Computed values

Formula & Symmetry & Method & Result \\
\hline
HfCuO$_3$ & #161 & r2SCAN+rVV10 & magnetization M 0.2 μB per atom \\
W2CoIrNi2Si6 & Fmm2 & HSE & mean atomic volume 14 Å³ per atom \\